[r2SCAN] LaMg4Sn2 (P42/mnm): ħω_p (intraband, unscreened) = 3.99 eV, lowest principal unscreened plasma frequency = 3.69 eV, position of the lowest plasmon resonance = 12.27 eV, plasmonic quality factor −ε1/ε2 at 633 nm = 0.14, solar absorptance at zero transmittance = 41 %, visible light transmission (VLT) through a 10 nm film = 23 %
[r2SCAN] CaMg2Au (Cmcm): ħω_p (intraband, unscreened) = 4.71 eV, lowest principal unscreened plasma frequency = 3.95 eV, position of the lowest plasmon resonance = 9.20 eV, plasmonic quality factor −ε1/ε2 at 633 nm = 0.86, solar absorptance at zero transmittance = 27 %, visible light transmission (VLT) through a 10 nm film = 34 %
[r2SCAN] LaNi₃GaB (P6/mmm, No. 191): ħω_p (intraband, unscreened) = 4.12 eV, lowest principal unscreened plasma frequency = 3.14 eV, position of the lowest plasmon resonance = 14.23 eV, solar absorptance at zero transmittance = 45 %, visible light transmission (VLT) through a 10 nm film = 27 %, spectral width of the hyperbolic regime = 0.00 eV
[r2SCAN] Y₂Pt₄GaAl (P-3m1, No. 164): ħω_p (intraband, unscreened) = 4.90 eV, lowest principal unscreened plasma frequency = 4.11 eV, position of the lowest plasmon resonance = 13.61 eV, plasmonic quality factor −ε1/ε2 at 633 nm = 0.43, solar absorptance at zero transmittance = 39 %, visible light transmission (VLT) through a 10 nm film = 38 %
[r2SCAN] GdRu₂SiC (Cmcm, No. 63): ħω_p (intraband, unscreened) = 3.19 eV, lowest principal unscreened plasma frequency = 2.60 eV, position of the lowest plasmon resonance = 18.59 eV, solar absorptance at zero transmittance = 47 %, visible light transmission (VLT) through a 10 nm film = 26 %, spectral width of the hyperbolic regime = 0.00 eV
[r2SCAN] BaSrAgZn (Amm2): ħω_p (intraband, unscreened) = 3.31 eV, lowest principal unscreened plasma frequency = 2.36 eV, position of the lowest plasmon resonance = 7.65 eV, plasmonic quality factor −ε1/ε2 at 633 nm = 1.2, solar absorptance at zero transmittance = 34 %, visible light transmission (VLT) through a 10 nm film = 50 %
[r2SCAN] Ba5Rh2Ag (I4/mcm): ħω_p (intraband, unscreened) = 2.05 eV, lowest principal unscreened plasma frequency = 1.87 eV, position of the lowest plasmon resonance = 7.94 eV, plasmonic quality factor −ε1/ε2 at 633 nm = 0.04, solar absorptance at zero transmittance = 47 %, visible light transmission (VLT) through a 10 nm film = 30 %
[r2SCAN] Pd₈GaSb₂ (Immm, No. 71): ħω_p (intraband, unscreened) = 4.35 eV, lowest principal unscreened plasma frequency = 3.85 eV, plasmonic quality factor −ε1/ε2 at 633 nm = 0.36, solar absorptance at zero transmittance = 37 %, visible light transmission (VLT) through a 10 nm film = 26 %, spectral width of the hyperbolic regime = 0.00 eV
[r2SCAN] BaSrCa₂Au₄ (R-3m, No. 166): ħω_p (intraband, unscreened) = 3.82 eV, lowest principal unscreened plasma frequency = 3.17 eV, position of the lowest plasmon resonance = 10.46 eV, plasmonic quality factor −ε1/ε2 at 633 nm = 0.97, solar absorptance at zero transmittance = 40 %, visible light transmission (VLT) through a 10 nm film = 61 %
[r2SCAN] Pt2TiAl (I4/mmm): ħω_p (intraband, unscreened) = 4.98 eV, lowest principal unscreened plasma frequency = 2.59 eV, position of the lowest plasmon resonance = 13.21 eV, solar absorptance at zero transmittance = 45 %, visible light transmission (VLT) through a 10 nm film = 26 %, spectral width of the hyperbolic regime = 0.28 eV
[r2SCAN] MgRh₂Al₂ (P4/mbm, No. 127): ħω_p (intraband, unscreened) = 5.27 eV, lowest principal unscreened plasma frequency = 4.35 eV, position of the lowest plasmon resonance = 16.26 eV, plasmonic quality factor −ε1/ε2 at 633 nm = 0.58, solar absorptance at zero transmittance = 41 %, visible light transmission (VLT) through a 10 nm film = 38 %
[r2SCAN+rVV10] GaZr₂Te₄ (C2/m, No. 12): ħω_p (intraband, unscreened) = 2.83 eV, lowest principal unscreened plasma frequency = 1.90 eV, position of the lowest plasmon resonance = 16.52 eV, solar absorptance at zero transmittance = 61 %, visible light transmission (VLT) through a 10 nm film = 55 %, spectral width of the hyperbolic regime = 0.01 eV